| crystal | space group | functional | result |
|---|---|---|---|
| tetragonal AgIn₄GaSe₈ | #111 | r²SCAN+rVV10 shifted to the HSE06 gap | refractive index at 589 nm (across c) 2.83; refractive index at 589 nm (along c) 3.00 |
| CaCl2F2 | C2/m | r²SCAN+rVV10 | hole mass (along b) 0.97 m_e |
| RbNaSe3 | Cmc21 | r²SCAN with spin–orbit coupling | valence spin splitting 14 meV; conduction spin splitting 2 meV |
| monoclinic La₃Y₁₃O₂₄ | #5 | r2SCAN | mean Bader charge (La) 2.09 e; mean Bader charge (Y) 2.21 e; mean Bader charge (O) -1.46 e |
| Ni3Ga2Al | P-3m1 | r2SCAN | formation energy -0.5 eV/atom |
| monoclinic Ca₂LaRuC₄ | #12 | r2SCAN | interband ε2 (0.5 eV) 17; interband ε2 (0.75 eV) 11; interband ε2 (1 eV) 12; interband ε2 (1.25 eV) 11; interband ε2 (1.5 eV) 9.8; interband ε2 (2 eV) 10 |
| rhombohedral Zr₂Rh₃In₂ | #166 | r2SCAN | states at the Fermi level per eV per atom of its element (Zr 4d) 0.28; states at the Fermi level per eV per atom of its element (Rh 4d) 0.22; states at the Fermi level per eV per atom of its element (In 5s) 0.026; states at the Fermi level per eV per atom of its element (In 5p) 0.21 |
| monoclinic Cs₂CuPu₃O₁₂ | #12 | HSE06 | theoretical band gap 0.1 eV |
| Na2Zn2O3 | P43212 | r2SCAN | formation energy -1.6 eV/atom |
| Sr2Pd3Ga4Al | P-4m2 | r2SCAN | electrons per atom (filled shells, Al 3p) 2.3; band centre from the Fermi level (filled shells, Al 3p) -3.30 eV |
| rhombohedral YbZrAs₂ | #166 | r2SCAN | theoretical band gap with spin-orbit coupling 0.00 eV |
| monoclinic La₅Pd₅Pt₂ | #12 | r2SCAN | wavelength (dip in reflectance) 500 nm; reflectance (dip in reflectance) 42 % |
| orthorhombic Sr₂Au₄In₃ | #64 | r2SCAN | states at the Fermi level 0.36 per eV per atom |
| tetragonal PrCu₂Sn₂ | #129 | r2SCAN | mean Bader basin volume (Pr) 22.4 Å³; mean Bader basin volume (Cu) 16.8 Å³; mean Bader basin volume (Sn) 24.7 Å³ |
| triclinic AuPaBr₆ | #2 | r²SCAN+rVV10 shifted to the HSE06 gap | onset of direct absorption at 1 per μm 2.77 eV; theoretical onset above band gap 0.06 eV; onset of direct absorption at 10 per μm 3.01 eV; direct absorption at 589 nm 0.00 per μm; efficiency of an ideal solar cell 0.5 μm thick by direct absorption 7.4 % |
| monoclinic Y₃Ag₄MnS₈ | #12 | r²SCAN shifted to the HSE06 gap | theoretical onset above band gap 0.37 eV; onset of direct absorption at 10 per μm 1.32 eV; direct absorption at 589 nm 11 per μm; efficiency of an ideal solar cell 0.5 μm thick by direct absorption 13.2 % |
| tetragonal Ti₄ZnBi₂ | #140 | r2SCAN | resistivity times mean free path along worst axis 37.7 ×10⁻¹⁶ Ω m²; spin polarisation of current 2 % |
| trigonal BaCaMg₂In₂ | #164 | r2SCAN | permittivity at 633 nm (ε1) -0.54; permittivity at 633 nm (ε2) 17 |
| monoclinic Ag₃InCl₂F₆ | #12 | r2SCAN | net magnetic moment 0.0 μB/atom |
| monoclinic K₂AuH₃ | #15 | r²SCAN shifted to the HSE06 gap | theoretical onset above band gap 0.04 eV; onset of direct absorption at 10 per μm 3.10 eV; direct absorption at 589 nm 1.5 per μm; efficiency of an ideal solar cell 0.5 μm thick by direct absorption 22.5 % |
| rhombohedral SrTaF₆ | #166 | r2SCAN | formation energy -3.6 eV/atom |
| La3Ni2Si4 | C2/m | r2SCAN | reflectance (450 nm) 44 %; reflectance (550 nm) 42 %; reflectance (633 nm) 41 %; reflectance (650 nm) 41 % |
| BaAgI3 | C2/m | r²SCAN+rVV10 shifted to the HSE06 gap | refractive index at 589 nm (at 35° from c) 2.11; refractive index at 589 nm (along b) 2.14; refractive index at 589 nm (at 34° from a) 2.17 |
| orthorhombic BaRh₅P₃ | #63 | r2SCAN | colour CIELAB (L*) 78; colour CIELAB (a*) 0.00; colour CIELAB (b*) 2; colour CIELAB (C*) 2 |